DFT results

| Formula | Symmetry | Method | Bulk modulus [GPa] |
|---|---|---|---|
| Na2Sb4O7 | C2/c, no. 15 | DFT (r2SCAN) | 23 |
| Y4GeS3 | R-3m | DFT-PBEsol | 89 |